Computed values

Q: What does HSE06 on r2SCAN+rVV10 geometries give for the ferroelectric orthorhombic phase of HfO₂ with 12.5% Ce on cation sites, the dopants in a cluster of adjacent sites (free of stress, Hf₂₈Ce₄O₆₄ per cell, coherent 180° polarization switching through the tetragonal (t) phase) (remark: not checked against measurements)?
A: The transition-state energy for polarization switching, relative to the initial polar state is 55.3 meV per formula unit.

Q: What does HSE06 on r2SCAN geometries give for a Ga atom (with a share of the trapped electrons; neighbours O at 1.88, 1.95 and 1.98 Å; nearest metal In at 2.60 Å; 2.37 Å from the defect) at interstitial H (charge -1; as a hydroxyl; nearest metals Ga at 2.4 Å, In at 2.7 Å, In at 2.8 Å, In at 2.8 Å and In at 3.2 Å) in amorphous ternary oxide containing indium and gallium in a mole ratio of 2 to 1 (remark: such values missed their lab check; a learned potential made the glass; it may ionize in a larger cell; metals trap two of the electrons, and in HSE06 such forms are almost never as stable as charge +1)?
A: The ⁷¹Ga quadrupole coupling constant (C_Q) is -20.9 MHz and the ηQ is 0.44.